Computed values

ordered Hf0.5Zr0.5O2 [Pmmn], +2.25% shear strain between [010] and [100] | r2SCAN | E(ε) − E(0): 3.140 meV/atom | σ_shear: 3.992 GPa
cobalt molybdenum nitride (Co3MoN4) [Pmn21] | PBEsol+DMFT | maximum long-time d-shell magnetic moment in the paramagnetic phase: 0.264 Bohr magnetons | largest instantaneous d-shell magnetic moment: 1.699 Bohr magnetons | QP mass enhancement: 1.405
ZrTaSe2Te2 [P3m1] | SCAN+rVV10 | N(E) within ~0.2 eV of E_F: 0.514 states/eV per atom
zinc indium aluminum sulfide (ZnInAlS4) [I-4] | DD-RSH-CAM | calculated minimum vertical band gap: 3.933 eV